Calculations on neutral antisite In on the Ga sublattice (site 2 of 3) in In4Ga3AlSb8 [Cm] (32-atom simulation cell) with DFT-r2SCAN yield an average outward breathing displacement of the defect's nearest neighbours of 0.117 Å and a largest displacement of a host atom of 0.149 Å.

Calculations on the neutral Co vacancy (next to 4 B, 4 Co, 4 Fe and 3 Ni) in Fe4Co3NiB4 [Amm2] (36-atom simulation cell) with DFT-r2SCAN yield an average outward breathing displacement of the defect's nearest neighbours of -0.026 Å and a largest displacement of a host atom of 0.142 Å.

Calculations on a neutral K vacancy in K3NbSeTe3 [R3m] (32-atom cell) with DFT-r2SCAN yield an average outward breathing displacement of the defect's nearest neighbours of 0.003 Å and a largest displacement of a host atom of 0.340 Å.

With DFT-r2SCAN, we obtain for the neutral Ag vacancy (site 1 of 2) in PtNi2Ag3O6 [C2/m] (36-atom simulation cell) an average outward breathing displacement of the defect's nearest neighbours of 0.112 Å and a largest displacement of a host atom of 0.173 Å.

Calculations on a neutral Si vacancy (site 4 of 6) in CoNi5Si6 [Pmm2] (48-atom cell) with DFT-r2SCAN yield an average outward breathing displacement of the defect's nearest neighbours of 0.104 Å and a largest displacement of a host atom of 0.185 Å.

With DFT-HSE06, we obtain for the neutral Te vacancy (site 2 of 2) in Ge3SSeTe [P1] (36-atom simulation cell) an average outward breathing displacement of the defect's nearest neighbours of -0.213 Å and a largest displacement of a host atom of 1.231 Å.

With DFT-r2SCAN, we obtain for a neutral V vacancy in NbV2Ga2 [C2/m] (30-atom cell) an average outward breathing displacement of the defect's nearest neighbours of 0.004 Å and a largest displacement of a host atom of 0.086 Å.

With DFT-r2SCAN, we obtain for neutral antisite Pd on the Rh sublattice (next to 4 Pd, 6 Rh and 2 Ru) in RuRh5Pd2 [I4/mmm] (32-atom simulation cell) an average outward breathing displacement of the defect's nearest neighbours of 0.019 Å and a largest displacement of a host atom of 0.027 Å.

With DFT-r2SCAN, we obtain for the neutral Si vacancy in Cu3Si [C2/m] (32-atom simulation cell) an average outward breathing displacement of the defect's nearest neighbours of 0.007 Å and a largest displacement of a host atom of 0.090 Å.

With DFT-r2SCAN, we obtain for a neutral Fe vacancy (site 1 of 4) in WMo3Fe8 [P3m1] (36-atom cell) an average outward breathing displacement of the defect's nearest neighbours of -0.136 Å and a largest displacement of a host atom of 0.149 Å.

With DFT-r2SCAN, we obtain for the neutral Ge vacancy in Ca2Cu3Ge [P63/mmc] (36-atom simulation cell) an average outward breathing displacement of the defect's nearest neighbours of 0.017 Å and a largest displacement of a host atom of 0.115 Å.

With DFT-r2SCAN, we obtain for neutral antisite Rh on the Au sublattice in NbRhAu [I4mm] (27-atom simulation cell) an average outward breathing displacement of the defect's nearest neighbours of -0.067 Å and a largest displacement of a host atom of 0.146 Å.

With DFT-r2SCAN, we obtain for the neutral Zr vacancy in double perovskite CaHe2ZrF6 (40-atom simulation cell) (remark: doubtful: the cell's symmetry or starting geometry may have kept it from a lower structure) an average outward breathing displacement of the defect's nearest neighbours of -0.139 Å and a largest displacement of a host atom of 0.139 Å.

With DFT-r2SCAN, we obtain for a neutral Ni vacancy (site 2 of 2) in CaNi2RuO6 [R3] (40-atom cell) an average outward breathing displacement of the defect's nearest neighbours of 0.144 Å and a largest displacement of a host atom of 0.295 Å.

With r²SCAN+D3(BJ), we obtain for the neutral Hf vacancy (site 4 of 4) in Hf4SnS7Se3 [P3m1] (45-atom simulation cell) an average outward breathing displacement of the defect's nearest neighbours of 0.397 Å and a largest displacement of a host atom of 0.789 Å.

Calculations on neutral antisite Cu on the Zr sublattice in Zr3NiCu2Al3 [P31m] (27-atom simulation cell) with DFT-r2SCAN yield an average outward breathing displacement of the defect's nearest neighbours of -0.028 Å and a largest displacement of a host atom of 0.069 Å.

With DFT-r2SCAN, we obtain for the neutral vanadium vacancy in Ti5VC3 [Cmmm] (36-atom simulation cell) an average outward breathing displacement of the defect's nearest neighbours of 0.046 Å and a largest displacement of a host atom of 0.103 Å.

With DFT-HSE06, we obtain for the neutral Ga vacancy (site 3 of 3) in Ga3Al2N4P [Cm] (30-atom simulation cell) an average outward breathing displacement of the defect's nearest neighbours of -0.242 Å and a largest displacement of a host atom of 1.961 Å.

With DFT-r2SCAN, we obtain for neutral antisite Ga on the Ir sublattice in IrZnGa4 [I4/mcm] (24-atom simulation cell) an average outward breathing displacement of the defect's nearest neighbours of 0.105 Å and a largest displacement of a host atom of 0.142 Å.

Calculations on the neutral In vacancy in InGaAl2P4 [P2221] (32-atom simulation cell) with DFT-r2SCAN yield an average outward breathing displacement of the defect's nearest neighbours of -0.049 Å and a largest displacement of a host atom of 0.125 Å.

Calculations on the neutral Pd vacancy (next to 2 Au, 8 Pd and 2 Zn) in Pd6AuZn [P4/mmm] (32-atom simulation cell) with DFT-r2SCAN yield an average outward breathing displacement of the defect's nearest neighbours of -0.048 Å and a largest displacement of a host atom of 0.126 Å.

Calculations on neutral antisite Rh on the Hf sublattice (next to 9 Hf and 4 Rh) in Hf4RhCu [P4/mmm] (24-atom simulation cell) with DFT-r2SCAN yield an average outward breathing displacement of the defect's nearest neighbours of -0.004 Å and a largest displacement of a host atom of 0.120 Å.

Calculations on neutral antisite Cu on the Ti sublattice in MgTi2Pt2CuZn2 [P-4m2] (32-atom simulation cell) with DFT-r2SCAN yield an average outward breathing displacement of the defect's nearest neighbours of -0.028 Å and a largest displacement of a host atom of 0.303 Å.

Calculations on the neutral Co vacancy in CoNi2 [Immm] (27-atom simulation cell) with DFT-r2SCAN yield an average outward breathing displacement of the defect's nearest neighbours of -0.008 Å and a largest displacement of a host atom of 0.020 Å.

With DFT-r2SCAN, we obtain for a neutral Ca-on-Pt antisite (site 1 of 3) in Ca2Pt4Al3Si [P-4m2] (30-atom cell) an average outward breathing displacement of the defect's nearest neighbours of 0.278 Å and a largest displacement of a host atom of 0.284 Å.

Calculations on a neutral Al vacancy (site 3 of 3) in GaAl5As6 [P2] (24-atom cell) with DFT-r2SCAN yield an average outward breathing displacement of the defect's nearest neighbours of -0.027 Å and a largest displacement of a host atom of 0.085 Å.

With DFT-r2SCAN, we obtain for neutral antisite La on the Ir sublattice in SrLaIr [P3m1] (27-atom simulation cell) an average outward breathing displacement of the defect's nearest neighbours of 0.529 Å and a largest displacement of a host atom of 1.191 Å.

Calculations on the neutral Sb vacancy (4-fold site) in LaIrRhSb2 [P4/nmm] (30-atom simulation cell) with DFT-r2SCAN yield an average outward breathing displacement of the defect's nearest neighbours of 0.028 Å and a largest displacement of a host atom of 0.123 Å.

Calculations on a neutral Pt vacancy in Nb6PtGe [Pm-3] (32-atom cell) with DFT-r2SCAN yield an average outward breathing displacement of the defect's nearest neighbours of -0.036 Å and a largest displacement of a host atom of 0.046 Å.

With DFT-r2SCAN, we obtain for the neutral Ca vacancy in CaPd2GeSi [P4/nmm] (30-atom simulation cell) an average outward breathing displacement of the defect's nearest neighbours of -0.018 Å and a largest displacement of a host atom of 0.042 Å.

Calculations on a neutral V vacancy (14-fold site) in V6Ga2C [I4/mmm] (36-atom cell) with DFT-r2SCAN (remark: doubtful: the result may have an error that comes from the set-up or the analysis) yield an average outward breathing displacement of the defect's nearest neighbours of -0.168 Å.

Calculations on the neutral Nb vacancy in Nb2V3Al [R-3m] (24-atom simulation cell) with DFT-r2SCAN yield an average outward breathing displacement of the defect's nearest neighbours of 0.048 Å and a largest displacement of a host atom of 0.095 Å.